W3Ga (space group Pm-3n) | r2SCAN | mean Bader atomic volume of tungsten 16.2 Å^3 | mean Bader atomic volume of gallium 12.7 Å^3
HoIrSn (space group P-62m) | r2SCAN | elastic constant C11 205 GPa | elastic constant C12 94.4 GPa | elastic constant C13 116 GPa | elastic constant C33 144 GPa | elastic constant C44 61.6 GPa
monoclinic K3NbO3S (space group P2_1/m) | r2SCAN | magnitude of e²qQ/h at the S site 2.40 MHz | highest NQR transition frequency for S 1.31 MHz
tetragonal Fr2In3 (space group I4/mmm) | r2SCAN | mean Bader effective charge QB of Fr 0.65 e | mean Bader effective charge QB of In -0.43 e
Na2BiAcF8 (space group Pmmm) | r²SCAN shifted to the HSE06 gap with spin–orbit coupling | refractive index na at 589 nm 1.61 | refractive index nb at 589 nm 1.59 | refractive index along the c axis at 589 nm 1.61
trigonal Ba3Ta2VO9 (space group P-3m1) | r²SCAN+U | average electron effective mass 1.00 m0
Rb2Hf6O13 (space group C2/m) | r²SCAN shifted to the HSE06 gap | long-wavelength refractive index 1.86 | high-frequency relative permittivity 3.46 | optical constant n at 589 nm 1.89 | Δn(λ → ∞) 0.066 | birefringence value (Δn) at λ = 589 nm 0.070 | Abbe value 47
TaFe4Ga (space group F-43m) | r2SCAN (remark: metallic, and in good metals electrons carry most of the heat) | Pugh ratio (K/G) 1.71 | longitudinal sound velocity 5.27 km/s | vt 3.02 km/s | average acoustic velocity 3.36 km/s | Debye characteristic temperature 426 K | κ_min 1.1 W/mK